Q: What does RPBE ΔSCF on r²SCAN+rVV10 geometries give for a surface Ti atom (bonded to 8 Si, and to Cl of the adsorbate; 0.1 Å above the adsorbate-free surface's top heavy atom) beside reacted ClF3 (split into Cl (on Ti) and 3 × F (on Ti)) on pristine C54 TiSi₂(001) (coverage = 0.64/nm2) (remark: its lab check passed, but had no case like this; the thin slab distorts; the surface is metastable, as it has a lower form; other products may be lower)?
A: The XPS chemical shift of Ti 2p3/2 from the substrate component is 0.89 eV.

Q: What does r²SCAN ΔSCF on r²SCAN+rVV10 geometries give for a surface Ti atom (bonded to 5 N, and to O of the adsorbate; 0.2 Å above the adsorbate-free surface's top heavy atom) beside the adsorbed product of the step MoO2Cl2 → MoO2Cl* + Cl* on clean (100) surface of TiN (coverage = 0.86/nm2) (remark: its lab check passed, but had no case like this; the product may have lower forms)?
A: The XPS chemical shift of Ti 2p3/2 from the substrate component is 0.64 eV, the initial-state contribution to the substrate-referenced titanium 2p3/2 binding-energy shift is 0.51 eV and the final-state (screening) contribution to the Ti 2p3/2 binding energy shift from the substrate line is 0.13 eV.